DFT results

- GeBiSbTe4 in C2/m, +1% biaxial strain in the (001) plane: DFT (PBE) maximum distance from Bi to its first-shell neighbors 3.409 Å, relative change in the (001) interplanar spacing -0.726 %
- LiBiI4 in Imma, -0.5% biaxial strain in the (001) plane: r2SCAN meta-GGA maximum distance from Bi to its first-shell neighbors 3.118 Å, relative change in the (001) interplanar spacing 0.463 %
- ordered Mg<sub>0.5</sub>Zn<sub>0.5</sub>Bi<sub>2</sub>O<sub>6</sub> in Pm, #6, (001)-plane biaxial strain: +1.6%: DFT (PBEsol) maximum distance from Bi to its first-shell neighbors 2.194 Å, relative change in the (001) interplanar spacing -1.116 %
- NaBiO<sub>2</sub> in C2/c, #15, +1.5% strain applied along the [001] axis: DFT (PBE) maximum distance from Bi to its first-shell neighbors 2.408 Å, mean lateral strain ε<sub>lat</sub> -0.479 %
- Mg10GeBi in C2, +1.6% biaxial strain in the (001) plane: DFT (PBE) maximum distance from Bi to its first-shell neighbors 3.300 Å, relative change in the (001) interplanar spacing -1.656 %
- β-bismuth monoiodide, (100)-plane biaxial strain: +2.4%: r²SCAN+D3(BJ) maximum distance from Bi to its first-shell neighbors 3.133 Å, relative change in the (100) interplanar spacing -2.015 %
- AgInBi in Imm2, #44, +1% strain applied along the [010] axis: r2SCAN meta-GGA maximum distance from Bi to its first-shell neighbors 3.563 Å, mean lateral strain ε<sub>lat</sub> -0.393 %
- ordered Bi<sub>2</sub>S<sub>1.5</sub>Te<sub>1.5</sub> in Cm, #8, (100)-plane biaxial strain: +2.4%: PBE+D3(BJ) maximum distance from Bi to its first-shell neighbors 3.277 Å, relative change in the (100) interplanar spacing -2.817 %
- Hg3Bi2S2Cl8 in C2/m, -2% biaxial strain in the (001) plane: r²SCAN+D3(BJ) maximum distance from Bi to its first-shell neighbors 3.063 Å, relative change in the (001) interplanar spacing 2.191 %
- ordered Ta<sub>0.25</sub>Nb<sub>0.75</sub>Bi in Pmm2, #25, +1% strain applied along the [001] axis: DFT (PBE) maximum distance from Bi to its first-shell neighbors 2.899 Å, mean lateral strain ε<sub>lat</sub> -0.300 %
- In3GaBi4 in Pmm2, -1.2% biaxial strain in the (100) plane: DFT (PBEsol) maximum distance from Bi to its first-shell neighbors 3.807 Å, relative change in the (100) interplanar spacing 1.512 %
- Na<sub>2</sub>Bi<sub>2</sub>SO<sub>3</sub> in Imm2, #44: DFT (PBE) maximum distance from Bi to its first-shell neighbors 2.414 Å